Calculated properties

| Compound | Symmetry | Theory | Result |
|---|---|---|---|
| Li2CuSb | F-43m | r²SCAN | atomic volume 16 Å^3/atom |
| cubic PbTiO3 | Pm-3m | GGA-PBEsol | hole effective mass (harmonic mean over directions) 0.428 m0 |